Simulation summary

r2SCAN shifted to the HSE06 gap predicts that ZnInAlS4 (space group I-4) has a refractive index at 589 nm (E ⊥ c) of 2.36 and an index of refraction along c at a wavelength of 589 nm of 2.35.
r2SCAN+rVV10 gives SnZn2CuSe4 (space group I-42m) a L* value of 55, a CIELAB a* of 1, a b* value of -6 and a C* of 6.